compound, space group, system, theory, theoretical band-gap energy [eV]
orthorhombic InGa2As3(010) slab, "Imm2, #44", 12.5 Å slab, PBE+D3, 0.82